First-principles data

| Formula | Case | Theory | Remark | Result |
|---|---|---|---|---|
| Ge(111) with one H bonded to every outermost Ge atom | etch step (*Ge)SiH3 + H(g) → *Ge• + SiH4(g) (H• breaking the last Si-Ge back bond, from the Si side), surface area of 1.25 nm² per cell | r2SCAN+rVV10 | - | zero-point correction to the reaction energy (from the separated reactants to the separated products) 0.17 eV |
| silicon (100) surface in the 2×1 reconstruction with one chlorine atom at each end of every dimer | etch step (*Si)2(*SiCl)SiCl + HCl(g) → (*Si)(*SiCl)SiCl2 + *SiH (HCl breaking the Si-Si back bond; doped with As; As in place of a subsurface Si, two bonds from the site), simulation cell of 1.18 nm² | r2SCAN+rVV10 | a state is metallic, and so sensitive to the k-mesh; for very heavy doping, and the dopant's effect is uncertain by about 0.1 eV; other bonds change too; the product probably lies well above its usual form | zero-point correction to the reaction energy (from the separated reactants to the product) 0.07 eV |
| monoclinic ZrO2(-111) ALD starting surface with 4.5 bridging hydroxyls (OH) per nm² | reaction O-H* + TaCl5 → O-TaCl4* + HCl (first ligand exchange), A = 1.33 nm² per surface cell | r2SCAN+rVV10 | - | zero-point correction to the reaction energy (from the separated reactants to the separated products) -0.13 eV |
| GaN(10-10), with one NH2 on each top Ga and one H on each top N | etch step *Ga + *NH2 + HCl(g) → *Ga-Cl + NH3(g) (HCl turning NH2 into NH3; once the site has reacted with 1 HCl), 0.99 nm² cell | r2SCAN+rVV10 | includes the relief of any strain from the step before; other bonds change too | zero-point correction to the reaction energy (from the separated reactants to the separated products) 0.00 eV |
| α-AlF3(01-12) decorated with a single added AlF3 unit | ligand transfer F* + Al(NMe2)3 → NMe2* + AlF(NMe2)2, which hands NMe2 to the added Al atom (originally bonded to 5 F), surface area of 1.92 nm² per cell | r2SCAN+rVV10 | the product has a lower form | zero-point correction to the reaction energy (from the separated reactants to the separated products) -0.01 eV |